DFT results

ωB97M-V//ωB97X-D3(BJ) predicts that gaseous Mo(NCMe) (name: (acetonitrile)molybdenum) (remark: a ground state's spin is unsure; spin-contaminated) has an anion relaxation energy (E$_{relaxed}$ − E$_{neutral}$ geometry) of 0.01 eV.
ωB97M-V//ωB97X-D3(BJ) predicts that gaseous HfCl (name: hafnium monochloride) (remark: not a one-electron transition, so may not be a spectrum's first strong band) has an anion relaxation energy (E$_{relaxed}$ − E$_{neutral}$ geometry) of -0.09 eV.